First-principles data

When Sc4NO3 (#221) is calculated with hybrid DFT (HSE06), the DOS near E_F (about ±0.2 eV) is 0.248 states/eV per atom, the arithmetic mean of the Voigt and Reuss shear moduli is 139.2 GPa, the Hill-averaged Young's modulus is 339.9 GPa, the stiffness matrix element C11 is 428.6 GPa, the stiffness matrix element C12 is 89.62 GPa and the stiffness matrix element C44 is 122.1 GPa.
When W2MoCo3 (#25) is calculated with DFT (r2SCAN), the DOS near E_F (about ±0.2 eV) is 1.082 states/eV per atom.